gas-phase reaction SiMe3(GeH3) → SiMe3 + GeH3 by PBE0-D3(BJ) => d(Si-Ge) to the leaving ligand in the reactant 2.378 angstrom, total Mayer-Wiberg bond order to the leaving ligand 0.93, inverse compliance constant of the breaking bond 158 N/m, q_Bader(LG), reactant (LG = leaving group) -0.40 e, D_e to unrelaxed fragments 319 kJ mol⁻¹
the gas-phase reaction Si(GeH3)Cl3 → SiCl3 + GeH3 by PBE0-D3(BJ) => d(Si-Ge) to the leaving ligand in the reactant 2.362 angstrom, total Mayer-Wiberg bond order to the leaving ligand 0.90, inverse compliance constant of the breaking bond 167 N/m, q_Bader(LG), reactant (LG = leaving group) 0.08 e, D_e to unrelaxed fragments 308 kJ mol⁻¹